r2SCAN+rVV10 run on clean α-Al2O3(0001), O atom (bonded to H and O; donating an H bond to O) of intact adsorbed H2O2, coverage 0.73 per nm² finished: bond length d(O-H) = 1.00 Å, O–O bond length = 1.46 Å, length of the hydrogen bond donated to oxygen, measured between H and the acceptor = 1.72 Å, vertical position with respect to the top non-H surface atom prior to adsorption = 2.4 Å
r2SCAN+rVV10 run on (101)-oriented α-cristobalite SiO2 with a single-silanol surface concentration of 4.9 × 10¹⁴ cm⁻², surface O atom (bonded to H and Si, and to Al of the adsorbate; level with the adsorbate-free surface's top heavy atom) beside intact adsorbed Al(OiPr)3, coverage 0.61 per nm² finished: bond length d(O-H) = 0.98 Å, bond length d(O-Si) = 1.68 Å, r(O_surf–Al_ads) = 1.92 Å